CoRh$_{3}$Ca$_{2}$ in R-3m
functional: r2SCAN meta-GGA
remark: without LO-TO splitting
top optical phonon: 258 cm-1

ordered Hf$_{0.5}$Ti$_{0.5}$Ge$_{0.5}$Si$_{1.5}$ in C2
functional: r2SCAN+D3(BJ)
density of states within about 0.2 eV of the Fermi level: 0.312 states/eV per atom

Ag$_{2}$LaGeSi in I4mm, biaxially strained by +2.4% in the (001) plane, cell otherwise fixed
functional: TPSS
density of states within about 0.2 eV of the Fermi level: 0.281 states/eV per atom

CaC2N2Se2 in C2/c, +3.6% uniaxial strain along [010], other dimensions held
functional: optPBE-vdW
energy relative to the unstrained cell: 3.904 meV/atom
uniaxial stress, positive in tension: 1.844 GPa